| compound | method | result |
|---|---|---|
| P substituting for Si in atomic layer 2 of the interface between amorphous Ti0.50Si0.50 and Si (site 1, coordinated by 1 Ti and 4 Si, sample 11) | r2SCAN (VASP, relaxed) | segregation energy from the bulk -0.334 eV; shift of the electron barrier -0.110 eV; volume added by the dopant -0.282 Å³ |
| indium dopant replacing silicon at site 2 of plane 1, next to 1 Ti, 3 Ge and 1 Si atoms, at the interface between Si0.5Ge0.5 and amorphous Ti0.33(Si,Ge)0.67 (sample 3) | r2SCAN (VASP, relaxed, force limit: 0.015, k points: 4, spin orbit: False) | segregation energy from the bulk -1.06 eV; shift of the electron barrier 0.332 eV; volume added by the dopant 10.2 Å³ |
| S for Si in plane 1 (site 3, with 4 Ti and 3 Si as neighbours) at a contact of amorphous Ti0.50Si0.50 on Si, sample 26 | PET-MAD (a learned potential, unrelaxed) | segregation energy from the bulk -1.19 eV |
| substitutional Se on Si site 10 (7 Ti and 1 Si neighbors) in the film of the amorphous Ti0.50Si0.50/Si contact (sample 27) | PET-MAD (a learned potential, unrelaxed) | segregation energy from the bulk -1.60 eV |
| Ga for Ge in the film (site 15, with 5 Ti, 2 Ge and 2 Si as neighbours) at a contact of amorphous Ti0.50(Si,Ge)0.50 on Si0.5Ge0.5, wide sample 4 | HSE06 with spin–orbit coupling | segregation energy from the bulk -0.827 eV; shift of the electron barrier -0.00159 eV |
| In substituting for Si in atomic layer 1 of the interface between amorphous Ti0.50Si0.50 and Si (site 1, coordinated by 1 Ti and 4 Si, sample 10) | r2SCAN (VASP, relaxed, k points: 4, spin orbit: False) | segregation energy from the bulk -0.84 eV; shift of the electron barrier 0.104 eV; volume added by the dopant 9.36 Å³ |
| phosphorus dopant replacing germanium at site 4 of atomic plane 4 (coordinated by 1 Ge and 3 Si) at the interface between Si0.5Ge0.5 and amorphous Ti0.33(Si,Ge)0.67, sample 2 | PET-MAD (a learned potential, unrelaxed) | segregation energy from the bulk -0.00184 eV |
| Ga for Ge in plane 1 (site 1, with 1 Ti and 4 Ge as neighbours) at a contact of amorphous Ti0.50Ge0.50 on Ge, sample 1 | PET-MAD (a learned potential, unrelaxed) | segregation energy from the bulk 0.131 eV |
| As dopant occupying Si site 6 in the amorphous Ti0.50Si0.50 contact film on Si (wide sample 3, neighboring atoms: 7 Ti and 2 Si) | r2SCAN (VASP, relaxed) | segregation energy from the bulk -0.516 eV; shift of the electron barrier 0.000547 eV; volume added by the dopant 2.62 Å³ |
| B in a void of the film (site 3, with 1 Ti and 3 Si as neighbours) at a contact of amorphous Ti0.50Si0.50 on Si, sample 1 | r2SCAN (VASP, relaxed) | segregation energy from the bulk -0.605 eV; shift of the electron barrier -0.0162 eV; volume added by the dopant 1.66 Å³ |
| gallium impurity occupying silicon site 3 in plane 3, surrounded by 4 Si, at an amorphous Ti0.50Si0.50 contact on silicon (sample 14) | PET-MAD (a learned potential, unrelaxed) | segregation energy from the bulk -0.479 eV |
| sulfur dopant replacing silicon at site 3 of plane 1, next to 1 Ti, 1 Ge and 2 Si atoms, at the interface between Si0.5Ge0.5 and amorphous Ti0.50(Si,Ge)0.50 (sample 1) | PET-MAD (a learned potential, unrelaxed) | segregation energy from the bulk -1.37 eV |
| B for Ge in plane 4 (site 3, with 3 Ge and 1 Si as neighbours) at a contact of amorphous Ti0.33(Si,Ge)0.67 on Si0.5Ge0.5, sample 2 | HSE06 with spin–orbit coupling | segregation energy from the bulk -0.042 eV; shift of the electron barrier 0.796 eV |
| Ga for Si in plane 2 (site 3, with 4 Si as neighbours) at a contact of amorphous Ni0.50Si0.50 on Si, sample 4 | HSE06 with spin–orbit coupling | segregation energy from the bulk -0.385 eV; shift of the electron barrier 0.264 eV |
| As for Si in plane 5 (site 1, with 2 Ge and 2 Si as neighbours) at a contact of amorphous Ti0.50(Si,Ge)0.50 on Si0.5Ge0.5, sample 2 | r2SCAN (VASP, relaxed) | segregation energy from the bulk -0.247 eV; shift of the electron barrier -0.641 eV; volume added by the dopant 4.17 Å³ |
| substitutional Al on Si site 3 (5 Ti and 2 Si neighbors) in the film of the amorphous Ti0.33Si0.67/Si contact (sample 1) | r2SCAN (VASP, relaxed) | segregation energy from the bulk -1.15 eV; shift of the electron barrier -0.0233 eV; volume added by the dopant -0.00463 Å³ |
| Al replacing Ge in layer 2 at an amorphous Ti0.33(Si,Ge)0.67 contact to Si0.5Ge0.5 (sample 4, site 4, nearest neighbours: 1 Ti, 3 Ge, 1 Si) | PET-MAD (a learned potential, unrelaxed) | segregation energy from the bulk -0.562 eV |
| antimony dopant replacing germanium at site 7 of plane 2, next to 1 Ti, 2 Ge and 1 Si atoms, in an amorphous Ti0.50(Si,Ge)0.50 contact to Si0.5Ge0.5 (wide sample 9) | HSE06 with spin–orbit coupling | segregation energy from the bulk -1.43 eV; shift of the electron barrier -0.159 eV |
| boron impurity occupying silicon site 2 in plane 2, surrounded by 4 Si, at an amorphous Zr0.50Si0.50 contact on silicon (sample 1) | PET-MAD (a learned potential, unrelaxed) | segregation energy from the bulk 0.116 eV |
| In substituting for Si in atomic layer 2 of the interface between amorphous Hf0.50Si0.50 and Si (site 1, coordinated by 1 Hf and 4 Si, sample 3) | r2SCAN (VASP, relaxed, spin orbit: False) | segregation energy from the bulk -1.25 eV; shift of the electron barrier 0.171 eV; volume added by the dopant 5.91 Å³ |
| Ga for Si in plane 3 (site 4, with 4 Si as neighbours) at a contact of amorphous Co0.50Si0.50 on Si, sample 3 | r2SCAN (VASP, relaxed) | segregation energy from the bulk -0.354 eV; shift of the electron barrier 0.505 eV |
| wide sample 10 of the Si/amorphous Ti0.50Si0.50 interface with C in place of Si at site 1 of layer 1 (surrounded by 1 Ti and 4 Si) | r2SCAN (VASP, relaxed) | segregation energy from the bulk -0.405 eV; shift of the electron barrier 0.0235 eV; volume added by the dopant -11.3 Å³ |
| Sn for Si in plane 1 (site 2, with 2 Ti and 2 Si as neighbours) at a contact of amorphous Ti0.50Si0.50 on Si, sample 10 | HSE06 with spin–orbit coupling | segregation energy from the bulk -0.689 eV; shift of the electron barrier 0.00943 eV |
| Sb dopant occupying Si site 10 in the amorphous Ti0.50Si0.50 contact film on Si (wide sample 10, neighboring atoms: 4 Ti and 3 Si) | PET-MAD (a learned potential, unrelaxed) | segregation energy from the bulk -0.834 eV |